Computed values

crystal  space group  system  method  result
Hf1 O8 Si1 Ti1 Zr1  P2  +2% (100) biaxial strain, out-of-plane dimension fixed  MACE-MPA-0+D3(BJ) (machine-learned potential)  strain-induced change in total energy 12.14 meV atom⁻¹; average in-plane stress (σxx + σyy)/2 (tensile > 0) 7.742 GPa
platinum diselenide  -  two-dimensional crystal, +1% in-plane uniaxial strain perpendicular to the shortest lattice vector  DFT-LDA  strain-induced change in total energy 0.826 meV atom⁻¹; in-plane uniaxial stress (+ tensile, − compressive) 0.671 N/m
O9 Sr3 Ti2 Zr1  Cmmm  (001) plane strained biaxially by -1.5%  MACE-MPA-0+D3(BJ) (machine-learned potential)  strain-induced change in total energy 7.055 meV atom⁻¹; average in-plane stress (σxx + σyy)/2 (tensile > 0) -6.076 GPa
As1 Bi1 Ga1 In1  Pmm2  +2.4% (100) biaxial strain, out-of-plane dimension fixed  PET-MAD-S 1.6 (machine-learned potential)  strain-induced change in total energy 11.17 meV atom⁻¹; average in-plane stress (σxx + σyy)/2 (tensile > 0) 2.355 GPa
Cs2SnGeI6  P4/m  -3% uniaxial strain along [100]  DFT (PBEsol)  strain-induced change in total energy 2.270 meV atom⁻¹; uniaxial stress (+ tensile, − compressive) -0.553 GPa
Li3Cu3PAs  P3m1  +1% uniaxial strain along [1-100]  PET-OMat-S (machine-learned potential)  strain-induced change in total energy -0.146 meV atom⁻¹; uniaxial stress (+ tensile, − compressive) 0.005 GPa
copper zinc tin sulfide  I4̄  under +4.5% shear between [001] and [110]  PET-MAD-S 1.6+D3(BJ) (machine-learned potential)  strain-induced change in total energy 4.954 meV atom⁻¹; shear component of the stress tensor 1.860 GPa
C1 Si3  P3m1  (0001) plane strained biaxially by +0.5%  SevenNet-0 (machine-learned potential)  strain-induced change in total energy 0.242 meV atom⁻¹; average in-plane stress (σxx + σyy)/2 (tensile > 0) 0.554 GPa
CdZnS2  P63mc  +2% biaxial strain in the (10-10) plane  Stillinger-Weber (force field)  strain-induced change in total energy 7.586 meV atom⁻¹; average in-plane stress (σxx + σyy)/2 (tensile > 0) 2.603 GPa
cubic BaTiO3  Pm-3m  +1.6% biaxial strain in the (001) plane, other dimensions held  DFT (PBE)  strain-induced change in total energy 7.017 meV atom⁻¹; average in-plane stress (σxx + σyy)/2 (tensile > 0) 5.594 GPa
Mg6 S7 Zn1  R3̄m  [0001] axis strained uniaxially by +2%  PET-OMat-S+D3(BJ) (machine-learned potential)  strain-induced change in total energy 2.716 meV atom⁻¹; uniaxial stress (+ tensile, − compressive) 2.629 GPa
B2 NiMn  Pm3̄m  (001) plane strained biaxially by +2%  PET-OMat-S (machine-learned potential)  strain-induced change in total energy 3.669 meV atom⁻¹; average in-plane stress (σxx + σyy)/2 (tensile > 0) 2.625 GPa